Compound & Symmetry & Case & Theory & Bader charge on Ti at the site closest to the fault plane [e] & Minimum Ti–C separation for the site nearest the fault plane [Å] & Distance of the Ti atom from its nominal position when occupying the site nearest the fault plane [Å] & Bader charge of Ti far from the fault [e] & Minimum Ti–C distance far from the fault plane [Å] & off-center displacement of Ti far from the fault [Å] \\
\hline
SiC & P6$_{3}$mc & Ti on Si's site at the single Shockley stacking fault (3,1) on (0001), 4H, Zhdanov sequence towards the Si face, q = 0 & r²SCAN (VASP) & 1.8 & 1.997 & 0.00 & 1.8 & 2.000 & 0.05 \\